Computed values

formula & space group & system & method & remark & result \\
\hline
polar Pca2₁ phase of HfO$_{2}$ with 3.12 cat.% Sr and 6.25 cat.% Ta & - & fully relaxed, single Hf$_{29}$Ta$_{2}$SrO$_{64}$ SQS & r²SCAN & not checked against measurements & average high-frequency dielectric constant ε$_{∞}$ 4.74 \\
otherwise H-saturated Si(111) surface & - & band of the rock of GeH3 bonded to Si (mixed with the motion of the slab's own bonds; 4 modes per cell) at the reacting site after the step Ge2H6(g) → GeH3* + GeH3* (at two neighbouring top atoms (bare Si and bare Si)), cell area 1.2 nm² & r2SCAN+rVV10 & the product may have lower forms; less sure, as it couples to atoms that were held & lowest harmonic normal-mode frequency within the band 466 1/cm; harmonic wave number of the uppermost mode in the band 481 1/cm \\
bare (10$\bar{1}$0) facet of hexagonal wurtzite ZnO & - & O atom (in ClMoO2; bonded to Mo, and to Zn of the surface) of reacted MoO2Cl2 (split into ClMoO2 (on O and Zn) and Cl (on Zn)), surface coverage 0.75 nm⁻² & r2SCAN on r2SCAN+rVV10 geometries & other products may be lower & net Bader charge of the oxygen atom in the ground state -0.99 e; net Bader charge of the core-ionized oxygen atom, core-hole charge included -0.65 e; ΔN$_{Bader}$ of the adsorbate (core-hole state minus ground state, overestimates charge transfer) 0.47 \\
hexagonal germania & - & Sn diffusing interstitially, path: the lowest for long-range travel along one line, charge +2 & PBEsol & not checked against measurements & migration energy 0.24 eV; migration volume (positive if pressure raises the barrier) -0.8 Å³; rate of change of the diffusion barrier with equibiaxial tensile strain in the (001) plane -1 meV/%; minimum strain derivative of the migration barrier over orientations, uniaxial stress along [100] (tensile strain positive) -72 meV/%; highest change in migration barrier per unit tensile strain over all orientations, uniaxial stress along [100] 41 meV/% \\
amorphous phase of In-Ga-Zn-O with 3:1:1 cation stoichiometry & - & In atom (bonded to 6 O; 2.11 Å from the defect) at an O vacancy (charge +2; the missing O was bonded to 2 In and 1 Ga; nearest metals Ga at 1.7 Å, In at 2.1 Å, In at 2.3 Å, In at 3.2 Å and Ga at 3.3 Å) & r²SCAN & not checked against measurements; a learned potential made the glass; without the cell's charged background, about 0.2 eV higher per unit of positive charge; with the core hole its sign may differ & initial-state In 1s core-level binding energy shift relative to the In average in the defect-free film 0.66 eV; defect-induced initial-state shift in the In 1s binding energy of the same atom 0.41 eV \\
polar orthorhombic (Pca21) Hf0.25Zr0.75O2 with Ti on 3.12% of the cation sites & - & stress-free, one quasi-random Zr24Hf7TiO64 cell, single domain, axis 1 the long one and 3 along the polarization as counted from fluorite & r²SCAN & not checked against measurements & C11 325 GPa; C22 383 GPa; C33 379 GPa; C23 119 GPa; C13 87 GPa; C12 119 GPa \\
Ga vacancy near the HfO$_{2}$/GaN(0001) interface & - & 6.1 Å from interface 1 on the GaN side, GaN (0001) (Ga face) meets HfO$_{2}$, 4 N bonded site, E$_{F}$ − E$_{VBM}$(GaN) = 0, elemental reference α-Ga & HISS & one site in one model; a hybrid's energy for a metal is a doubtful reference; not checked against measurements & formation energy, charge state 0 8.01 eV; formation energy, charge state -1 9.82 eV \\
ZB gallium(III) arsenide & - & nearest-neighbor As$_{Ga}$–Ga$_{As}$ pair, charge +1, spin 1/2, about Cs symmetry, nucleus: As with 4 Ga at 2.44 to 2.48 Å, 3.98 Å from the atom with the most spin, mean of 2 alike & HSE06 & probably depends on the cell's size; sensitive to the k-mesh; the isotropic part lacks core polarization; in a test radical the isotropic part was over 25% off the all-electron value & ⁷⁵As A-tensor principal value closest to zero 17.9 MHz; principal HFCC A(⁷⁵As), intermediate in magnitude 20.2 MHz; principal HFCC A(⁷⁵As), greatest in magnitude 99.9 MHz \\
hydroxylated (101) face of α-cristobalite SiO$_{2}$ with 4.9 OH nm⁻² present as single silanols & - & band of the antisymmetric C-H stretch of CH3 bonded to Si (6 modes per cell) at the reacting site before the step O-SiMe3* + SiH2(NEt2)2 → O-SiH2(NEt2)* + SiMe3(NEt2) (earlier: SiMe3(NMe2) binds at O-H and loses NMe2 as HNMe2), cell area 1.6 nm² & rev-vdW-DF2 & - & mean internuclear distance r of the bonds taking part in the stretch 1.103 Å \\
wurtzite GaN & P63mc & Li on Ga's site next to interstitial H, charge 0, spin 1/2, about Cs symmetry, nucleus: Ga with 4 N at 1.93 to 1.98 Å and 1 Li at 2.69 Å, 1.98 Å from the atom with the most spin & HSE06 & the isotropic part lacks core polarization & ⁶⁹Ga A-tensor eigenvalue of least magnitude -89.0 MHz; ⁶⁹Ga principal hyperfine coupling constant (second largest in magnitude) -96.2 MHz; ⁶⁹Ga principal hyperfine coupling constant (largest in magnitude) -97.6 MHz \\
La$_{2}$O$_{3}$(0001) (hexagonal, hydroxylated, 10.0 OH/nm²) & - & F atom (bonded to Mo; accepting an H bond from O; one of 4 alike) of intact adsorbed MoF6, surface coverage 0.83 nm⁻² & HSE06 ΔSCF on r2SCAN+rVV10 geometries & its lab check passed, but had no case like this; one of several forms of this termination; the surface is metastable, as it has a lower form; a bond of the surface opens; a little less sure, as it converged slowly & F 1s binding energy (referenced to the vacuum level of the adsorbate-free surface, calibrated to one measured line) 688.64 eV \\
subsurface interstitial F under the Si-terminated PtSi(011) surface & - & axes b < a < c, 1.3 F atoms/nm², most stable site 2.37 to 4.73 Å deep & BEEF-vdW on rescaled rev-vdW-DF2 geometries & the same calculation in rev-vdW-DF2 missed its lab check on pure metals & solution energy E$_{sol}$ of F relative to HF(g) − ½ H$_{2}$(g) (E$_{sol}$ < 0 exothermic) 2.07 eV; relative energy vs. surface F 3.88 eV \\
reaction HfNF$_{3}$* + H* → HfNF$_{2}$* + HF* on the Hf/N-terminated HfN(100) surface & - & - & harmonic transition-state theory on optB88-vdW//rev-vdW-DF2 & the same calculation in rev-vdW-DF2 missed its lab check on barriers; a much lower path may exist; the saddle is mainly another motion than the bond's breaking; a reactant or product has no intact minimum & log₁₀(k$_{1}$/s⁻¹), forward step, per site with θ = 1 for each adsorbed reactant, T = 200 °C -23.6; log₁₀(k$_{1}$/s⁻¹), forward step, per site with θ = 1 for each adsorbed reactant, T = 300 °C -16.9; log₁₀(k$_{1}$/s⁻¹), forward step, per site with θ = 1 for each adsorbed reactant, T = 400 °C -12.2 \\
a-Al$_{2}$O$_{3}$ on a-InGa$_{3}$Zn$_{2}$O$_{8}$ & - & Ga atom (bonded to 3 O at 2.00 to 2.21 Å; 1.8 Å from the defect's centre; 0.9 Å into the amorphous Al2O3 from the interface) at an O vacancy (charge 0; 1.9 Å into the amorphous Al2O3 from the interface) in a stack & PBEsol ΔSCF on HSE06 geometries & atoms' shifts narrowly missed their lab check; one small model of the interface & Ga 2p core-level shift (CLS) referenced to the same atom in the defect-free cell -0.76 eV; ΔE$_{B}$^initial(Ga 2p) vs. the same atom without the defect -0.15 eV; screening part of the defect-induced Ga 2p core-level shift (same atom, with vs. without the defect) -0.61 eV \\
tetragonal niobium trialuminide & I4/mmm, No. 139 & one He atom captured by the Nb monovacancy, He coordinated by 12 Al & PBEsol on rescaled r2SCAN geometries & not checked against measurements & E$_{b}$ of interstitial He to the vacancy (no ZPE, E$_{b}$ > 0 for attraction) 2.73 eV; energy released when the vacancy captures an interstitial He atom (positive if exothermic, with r²SCAN zero-point correction) 2.76 eV \\
reaction Al(N(CH3)2)Cl2* → AlCl2* + N(CH3)2* on Al/Cu-terminated θ-CuAl2(101) & - & - & r2SCAN+rVV10//rev-vdW-DF2 & the same calculation in rev-vdW-DF2 missed its lab check & transition-state energy relative to the adsorbed reactant 0.64 eV; apparent activation energy relative to the gas-phase reactant -1.77 eV \\
Si$_{0.5}$Ge$_{0.5}$(100)-2×1 passivated with one chlorine atom per dimer atom & - & one impact of a neutral 50 eV Ar atom, polar angle 75° from the surface normal, flight line 1.85 Å from Cl 1.9 Å over the top and 1.08 Å from Cl 2.0 Å over the top, slab temperature 0 K, depth = distance below the highest host atom, negative if above & r2SCAN molecular dynamics & one trajectory, not a mean & projectile depth position (t = 0.8 fs) -5.38 Å; projectile depth position (t = 5 fs) -5.21 Å; projectile depth position (t = 9.2 fs) -5.04 Å; projectile depth position (t = 13.4 fs) -4.87 Å; projectile depth position (t = 17.6 fs) -4.70 Å; projectile depth position (t = 21.7 fs) -4.54 Å \\
amorphous phase of In-Ga-Zn-O with 2:1:3 cation stoichiometry & - & O atom (bonded to 2 In, 1 Ga and 1 Zn; to 1 In, 1 Ga and 1 Zn without the defect; 3.89 Å from the defect) at interstitial H (charge -1; as a hydroxyl; nearest metals Zn at 2.4 Å, Zn at 2.5 Å, Ga at 2.5 Å, In at 2.8 Å and Ga at 3.0 Å) & HSE06 on r2SCAN geometries & such values missed their lab check; a learned potential made the glass; metals trap two of the electrons, and in HSE06 such forms are almost never as stable as charge +1; includes a lasting rearrangement of the glass & nuclear quadrupole coupling constant C_Q of ¹⁷O 2.54 MHz \\
Fe monomer on Mg(0001) & - & - & r2SCAN+rVV10 & this method missed its lab check on metal adatoms & adatom adsorption energy, E$_{ads}$ = E(slab+atom) − E(slab) − E(atom) -2.179 eV \\
C dangling bond back-bonded to three C atoms near the SiO$_{2}$/diamond(111) interface & - & 0.9 Å into the diamond from interface 2 & r²SCAN & one site in one model; the same calculation in HSE06 failed its lab check on Si and SiC & U_eff (q = 0) 3.06 eV \\
4-atom In cluster on θ-TaN(0001) with a full layer of NH in the sites of the next N & - & lowest total energy among the structures sampled, no cluster-surface reaction & RPBE & the same calculation in r2SCAN+rVV10 missed its lab check; a cluster changed between flat and heaped in this method; an idealized termination & average adatom–adatom binding energy per atom of the cluster, isolated-adatom reference (positive = attractive) -0.21 eV; detachment energy of one atom to an isolated adatom -0.27 eV; cohesive energy per atom of the adsorbed cluster, including its bonding to the surface, vs. free atoms (positive = bound) 0.97 eV; fragmentation energy, N → 2 + 2 atoms, both fragments adsorbed -0.31 eV \\
Pca2₁ Hf$_{0.25}$Zr$_{0.75}$O$_{2}$ with 6.25% Ca on cation sites, compensated by vacancies on 3.12% of O sites & - & zero stress, single Zr$_{23}$Hf$_{7}$Ca$_{2}$O$_{62}$ SQS cell, homogeneous polarization switching with polar and spacer layers interchanged & LDA & not checked against measurements & ferroelectric switching barrier 46.9 meV per formula unit; total energy change on polarization reversal with the dopant configuration frozen 44.8 meV per formula unit; P$_{s}$ along c (ΔP/2) 46.0 μC cm⁻² \\
reaction Ni(iPr-amd)2* → Ni(CH3CH(CH3)NC(CH2)NCH(CH3)CH3)(iPr-amd)* + H* on Ni/Si-terminated NiSi(111) precovered with 3.9 CH3 per nm² & - & 1.54 nm² cell, iPr-amd: N,N'-diisopropylacetamidinate & harmonic transition-state theory on rev-vdW-DF2 & this method missed its lab check on clean surfaces' barriers; an adsorbed state may be short-lived; the surface itself rearranges; the layer rearranges into a higher form than its reference, and a lower one may exist; may be too fast, as any rise to the separated fragments isn't counted & decadic logarithm of the forward rate coefficient in s⁻¹ at 200 °C -6.8; decadic logarithm of the forward rate coefficient in s⁻¹ at 300 °C -4.3; decadic logarithm of the forward rate coefficient in s⁻¹ at 400 °C -2.6 \\
zinc-blende ZnSe & F-43m & Au on Zn's site, net spin 2 μB at charge +1 and 1 μB at charge 0 & HISS & from an extrapolated curve; such barriers missed their lab check, and real ones can be far lower & hole capture barrier E$_{b}$ (classical, CCD, initial charge state q = 0) 0.00 eV; hole capture barrier from Marcus theory (initial charge state 0) 0.00 eV \\